Simulation summary

CuO (P4_2/mmc) | DFT (PBE) | lattice constant a 2.944 Å | lattice constant c 5.160 Å | density 5.907 g/cm³ | mean distance to the nearest neighbour 1.957 Å [observed: CuO (monoclinic, C2/c): density 6.4 g/cm³ (298 K)]
InAlN2 (Pmn21), at 1.5 GPa | HSE03 | computed smallest direct gap 1.887 eV [observed: Al0.5In0.5N (alloy, wurtzite, P63mc): optical gap 2.56 eV (film, sputtered on sapphire, degenerate n-type 10^20-10^21 cm-3, Burstein-Moss shifted)]
Li3LaPSb (P3m1) | SevenNet-0 (machine-learned potential) | shear modulus (Hill average) 22.75 GPa | Young's modulus (Hill average) 59.32 GPa | elastic constant C11 91.17 GPa | elastic constant C12 30.52 GPa | elastic constant C13 31.71 GPa | elastic constant C33 82.93 GPa
RuRhGa2 (Fm-3m) | WC | density of states within about 0.2 eV of the Fermi level 0.284 states/eV per atom | mean Fermi velocity 7.651 10⁵ m/s